First-principles data

## AgZn2AlTe4 in I-42m, #121
r2SCAN+rVV10 results
position of the strongest infrared absorption line: 306 cm-1
integrated intensity of the strongest infrared band: 483 km/mol per formula unit
summed intensity of all IR-active modes per unit volume: 5.98 km/mol per Å³
fraction of the total IR intensity in the strongest line: 35 %
ω_max(Γ) without LO-TO splitting: 316 cm-1